Crystal, Space group, Case, Theory, Remark, ΔE_sub [eV]
CaRhN, P4/mmm, "C substituting for N, 1 in 8", DFT (PBEsol), -, 1.91
Pd1 Pt1 Si1, "P4/nmm, no. 129", "Ga dopant on a Si site, 1 in every 8 substituted", PET-OMAD-S (machine-learned potential), -, 0.17
Ca5 Sb1 Sn2, "Fmmm, no. 69", "Zn dopant on a Sn site, 1 in every 8 substituted", DFT (PBEsol), -, 1.55
Sr3Ir2Ga4, C2/m, "La substituting for Sr (15-fold site), 1 in 12", DFT (PBEsol), -, -0.74
Ga1 N1 Y3, "R-3m, no. 166", "Si dopant on a Ga site, 1 in every 7 substituted", HSE06 hybrid DFT, -, 0.39
N8 Ti7 Zr1, "Cmmm, no. 65", "O dopant on a N site (site 1 of 3), 1 in every 16 substituted", r2SCAN meta-GGA, -, -1.68
Al3 As3 In1 Sb1, "Pm, no. 6", "Zn dopant on an Al site (next to 4 As), 1 in every 12 substituted", r2SCAN+D3(BJ)-ATM, -, 1.05
Cu1 K1 Se1, "P6_3/mmc, no. 194", "P dopant on a Se site, 1 in every 8 substituted", r2SCAN+D4, -, 1.32
tetragonal lead titanium oxide, -, "Hf dopant on a Pb site, 1 in every 8 substituted", r2SCAN meta-GGA, -, -2.58
Ga1 In1 P1 Sb1, "P3m1, no. 156", "Si dopant on a P site, 1 in every 9 substituted", r2SCAN meta-GGA, -, 1.39
rock-salt tin(II) selenide, "Fm-3m, no. 225", "Pb dopant on a Sn site, 1 in every 16 substituted", SCAN+rVV10, doubtful: it includes the strain energy of another functional's geometry, -0.35
Pd2 Sb1 Zr1, "P6_3/mmc, no. 194", "As dopant on a Sb site, 1 in every 8 substituted", r2SCAN meta-GGA, -, 0.21
Mg3 Zr2, "R-3m, no. 166", "Ti dopant on a Zr site, 1 in every 14 substituted", SevenNet-l3i5 (machine-learned potential), -, 0.06
Cu2ZnSnSe4 (copper zinc tin selenide), "I-42m, no. 121", "Zr dopant on a Cu site, 1 in every 10 substituted", r2SCAN+D3(BJ)-ATM, -, -0.25
Bi1 Ge5 La8, "I-4, no. 82", "Ga dopant on a Ge site (site 1 of 2), 1 in every 10 substituted", HSE06 hybrid DFT, -, 0.94
Ir1 La3 Pt1, "C2/m, no. 12", "Fe dopant on a Pt site, 1 in every 6 substituted", HSE06 hybrid DFT, -, 4.77
Co1 Na4 O4, "P-1, no. 2", "Cl dopant on an O site (site 4 of 4), 1 in every 16 substituted", SCAN+rVV10, not the ground state; doubtful: it includes the strain energy of another functional's geometry, 0.41
Ca1 Cu3 La2, "P4/mmm, no. 123", "Sr dopant on a La site, 1 in every 8 substituted", rMS-RPBEl, doubtful: it includes the strain energy of another functional's geometry, 0.49
Hf1 Se3 Te1 Ti1, "P3m1, no. 156", "Sb dopant on a Te site, 1 in every 4 substituted", PET-OMAD-S (machine-learned potential), doubtful: it includes the strain energy of another functional's geometry, 1.14
B2 C1 Rh2 Th1, "I4/mmm, no. 139", "Ga dopant on a B site, 1 in every 10 substituted", SevenNet-l3i5 (machine-learned potential), -, 1.65
ZrTe5 (zirconium pentatelluride), "Cmcm, no. 63", "Pd dopant on a Zr site, 1 in every 6 substituted", r2SCAN+rVV10, -, 3.97
CrB-type niobium monoboride, -, "Al dopant on a B site, 1 in every 14 substituted", DFT (PBEsol), -, 2.77
ZrPtGa, P-62c, "Sc substituting for Zr, 1 in 12", DFT (PBEsol), -, -0.23
Co1 Fe1 Ge2 Sc1, "I-4m2, no. 119", "Zn dopant on a Fe site, 1 in every 5 substituted", r2SCAN meta-GGA, -, 0.08